DFT results

- LaIr2Al2 (space group P4/nmm), (100) surface, 6.4 Å film: optB88-vdW (remark: doubtful: it includes the strain energy of another functional's geometry) γ_surf 1.66 J m⁻²
- Mg4CuGa (space group C2/c), (001) surface, 4.8 Å film: PBEsol γ_surf 0.92 J m⁻²
- Cr3C2 (space group R-3c), (0001) surface, 9.1 Å film: MACE-MPA-0 (machine-learned potential) γ_surf 3.03 J m⁻²
- FePt₅ (space group #189), (101̄0)-oriented surface, slab thickness = 4.1 Å: HSE06 (remark: doubtful: it includes the strain energy of another functional's geometry) γ_surf 2.00 J m⁻²
- VRh2Ga (space group I4/mmm), (100) surface, 5.9 Å film: MACE-MPA-0 (machine-learned potential) γ_surf 1.91 J m⁻²
- Fe₂Pt₂Ni₃ (space group #12), (100)-oriented surface, slab thickness = 4.1 Å: PBEsol γ_surf 2.56 J m⁻²
- CaMgGa₂ (space group #225), (110)-oriented surface, slab thickness = 12.2 Å: PET-OMAD-S (machine-learned potential) γ_surf 0.59 J m⁻²
- FeCoPt2 (space group I4/mmm), (100) surface, 5.7 Å film: SevenNet-l3i5 (machine-learned potential) γ_surf 2.43 J m⁻²
- NiAl₁₂ (space group #204), (001)-oriented surface, slab thickness = 3.7 Å: HSE12s (remark: doubtful: it includes the strain energy of another functional's geometry) γ_surf 1.00 J m⁻²
- Y₂Sb (space group #139), (100)-oriented surface, slab thickness = 4.4 Å: r²SCAN γ_surf 0.98 J m⁻²
- DyFe₄Si₂ (space group #136), (100)-oriented surface, slab thickness = 10.4 Å: SevenNet-0 (machine-learned potential) γ_surf 1.69 J m⁻²
- Zr₃Pt₂PdZn₃ (space group #189), (101̄0)-oriented surface, slab thickness = 12.4 Å: HSE06 (remark: doubtful: it includes the strain energy of another functional's geometry) γ_surf 2.09 J m⁻²
- Cu3Si (space group P63/mmc), (0001) surface, 10.2 Å film: PBEsol γ_surf 1.33 J m⁻²
- NbTe4 (space group P4/mcc), (100) surface, 6.5 Å film: LDA (remark: doubtful: it includes the strain energy of another functional's geometry) γ_surf 0.27 J m⁻²
- disodium chromate (space group #121), (100)-oriented surface, slab thickness = 5.5 Å: optPBE-vdW (remark: doubtful: it includes the strain energy of another functional's geometry) γ_surf 0.36 J m⁻²
- TaCo3 (space group I4/mmm), (100) surface, 3.6 Å film: PBEsol γ_surf 3.11 J m⁻²
- ordered Mg₀.₅Cd₀.₅Te (space group #8), (010)-oriented surface, slab thickness = 11.4 Å: PET-OMAD-S+D3(BJ) (machine-learned potential) γ_surf 0.52 J m⁻²
- CoCuIn₃ (space group #156), (112̄0)-oriented surface, slab thickness = 8.8 Å: HSE06 (remark: doubtful: it includes the strain energy of another functional's geometry) γ_surf 0.99 J m⁻²
- TiTaIr₂ (space group #123), (110)-oriented surface, slab thickness = 8.2 Å: r²SCAN+SOC (remark: doubtful: it includes the strain energy of another functional's geometry) γ_surf 2.69 J m⁻²
- ordered Mg₀.₂Zn₀.₈Sc (space group #123), (110)-oriented surface, slab thickness = 9.3 Å: PET-OMat-S (machine-learned potential) γ_surf 1.13 J m⁻²
- Pd₂AsTe (space group #187), (112̄0)-oriented surface, slab thickness = 4.0 Å: HSEsol (remark: doubtful: it includes the strain energy of another functional's geometry) γ_surf 0.52 J m⁻²
- PtAg2Cu3 (space group Pmmm), (110) surface, 4.4 Å film: r²SCAN+SOC (remark: doubtful: it includes the strain energy of another functional's geometry) γ_surf 1.23 J m⁻²
- TaNb9 (space group P4/mmm), (110) surface, 9.2 Å film: HSE06 (remark: doubtful: it includes the strain energy of another functional's geometry) γ_surf 2.27 J m⁻²
- LiSnBr₃ (space group #11), (010)-oriented surface, slab thickness = 6.5 Å: HISS (remark: doubtful: it includes the strain energy of another functional's geometry) γ_surf 0.15 J m⁻²
- MgPt₂Zn₂Ga₂ (space group #166), (112̄0)-oriented surface, slab thickness = 4.3 Å: BEEF-vdW (remark: doubtful: it includes the strain energy of another functional's geometry) γ_surf 0.89 J m⁻²
- Ti₂NbCN₂ (space group #107), (100)-oriented surface, slab thickness = 4.6 Å: PBEsol γ_surf 3.23 J m⁻²
- Sc₅CoGa₄ (space group #123), (110)-oriented surface, slab thickness = 6.8 Å: r²SCAN γ_surf 1.39 J m⁻²
- CaCu₄Zn₂ (space group #139), (101)-oriented surface, slab thickness = 7.8 Å: PBEsol γ_surf 1.46 J m⁻²
- Pb4SnSTe4 (space group Cm), (010) surface, 4.6 Å film: r²SCAN (remark: doubtful: it includes the strain energy of another functional's geometry) γ_surf 0.18 J m⁻²
- Y₄Ga₂N (space group #139), (001)-oriented surface, slab thickness = 7.4 Å: HSE06 (remark: doubtful: it includes the strain energy of another functional's geometry) γ_surf 0.75 J m⁻²
- NbRhNi₂ (space group #59), (001)-oriented surface, slab thickness = 13.8 Å: r²SCAN-L (remark: doubtful: it includes the strain energy of another functional's geometry) γ_surf 2.48 J m⁻²
- Ag₃Al (space group #15), (001)-oriented surface, slab thickness = 11.7 Å: HSE06 (remark: doubtful: it includes the strain energy of another functional's geometry) γ_surf 0.82 J m⁻²